First-principles data

compound & symmetry & system & method & remark & mean electron effective mass [electron masses] & observed \\
\hline
monoclinic ZnBr$_{3}$ & C2 & on the lattice of CdBr3 & DFT-PBEsol & doubtful & 1.91 & - \\
tetragonal LiLa$_{2}$AuO$_{2}$S$_{2}$ & P$\bar{4}$m2 & - & DFT-PBEsol & doubtful & 0.33 & - \\
triclinic C$_{9}$H$_{8}$ClNO$_{3}$ & P$\bar{1}$ & at 3 GPa & TASK & - & 3.77 & - \\
Sr3Ta2O8 & R-3m & +2% uniaxial strain along [1-100], other dimensions held & DFT-PBEsol & - & 0.42 & - \\
trigonal ScAgSe$_{2}$ & P3m1 & - & DFT-PBEsol & - & 0.77 & - \\
Cd3ZnSTe3 & R3m & - & DFT-r2SCAN & - & 0.11 & - \\
orthorhombic SnO$_{2}$ & Ama2 & - & optB88-vdW & - & 0.54 & SnO2 (P42/mnm): electron mass 0.3 m_e (density-of-states) \\
KLiCrO4 & I-4 & +2% biaxial strain in the (001) plane, other dimensions held & vdW-DF-C09 & doubtful & 5.63 & - \\
orthorhombic Ag$_{3}$PSe$_{4}$ & Pmn2$_{1}$ & - & DFT-PBEsol & - & 0.14 & - \\
trigonal CsHgTlCl$_{6}$ & P312 & - & DFT-r2SCAN & - & 1.03 & - \\
C18H16S2 & P21/c & at 1.5 GPa & rVV10 & - & 2.36 & - \\
triclinic C$_{6}$H$_{17}$SbN$_{2}$O$_{5}$ & P$\bar{1}$ & on the lattice of C6H17AsN2O5 & HSE06+D3 & - & 1.13 & - \\
rhombohedral Ge$_{2}$BiNbO$_{6}$ & R3 & - & HLE17 & - & 3.40 & - \\
monoclinic Mg$_{2}$HfZrN$_{4}$ & P2/m & -1% biaxial strain in the (001) plane & DFT-HSE06 & doubtful & 0.35 & - \\
K2CaTa2O7 & I4/mmm & - & DFT-PBEsol & - & 0.42 & - \\
monoclinic Si$_{2}$H$_{2}$Cl$_{4}$ & P2$_{1}$/c & - & r²SCAN+rVV10 & doubtful & 1.83 & - \\
orthorhombic ZnPb$_{3}$O$_{4}$ & Amm2 & - & DFT-r2SCAN & - & 0.48 & - \\
rhombohedral InSc$_{2}$Al$_{4}$N$_{7}$ & R3m & - & DFT-PBEsol & - & 0.37 & - \\
trigonal SnW$_{2}$O$_{8}$ & P$\bar{3}$m1 & - & r²SCAN+rVV10 & doubtful & 2.15 & - \\
monoclinic LiLu$_{2}$NbO$_{6}$ & P2$_{1}$/c & - & DFT-HSE06 & - & 1.26 & - \\
CaAt2 & P-3m1 & +3% biaxial strain in the (0001) plane & DFT-PBEsol & - & 0.21 & - \\
triclinic C$_{5}$H$_{4}$N$_{2}$O$_{3}$Se$_{2}$ & P$\bar{1}$ & on the lattice of C5H4N2O3S2 & r²SCAN+D3(BJ) & - & 2.32 & - \\
AlBiO3 & C2/m & - & DFT-r2SCAN & - & 0.73 & - \\
tetragonal SrSnO3 & I4/mcm & - & DFT-PBEsol & - & 0.29 & - \\
monoclinic HfZr$_{3}$Se$_{12}$ & Cm & +3% uniaxial strain along [010] & rVV10 & - & 0.31 & - \\
rhombohedral AgGaS$_{2}$ & R$\bar{3}$m & +1.5% shear strain between [11-20] and [1-100] & r²SCAN+rVV10 & doubtful & 0.32 & - \\
rhombohedral Li$_{2}$Lu$_{2}$Pd$_{2}$PbSi & R3m & - & DFT (LDA) & - & 0.37 & - \\
rhombohedral Mg$_{2}$Zn$_{3}$Se$_{3}$Te$_{2}$ & R3m & - & DFT-PBEsol & - & 0.10 & - \\
PbPtO4 & I41md & - & TM & - & 0.33 & - \\
monoclinic Pb$_{2}$HgS$_{2}$Cl$_{2}$ & C2/m & +2% biaxial strain in the (001) plane & DFT-r2SCAN & - & 0.54 & - \\
K2NiF4-type Ca$_{2}$SiO$_{4}$ & - & at 8 GPa & DFT-HSE06 & - & 0.58 & - \\
AgGa4AlSe8 & P-42m & on the lattice of AgIn4AlSe8 & MS2 & - & 0.16 & - \\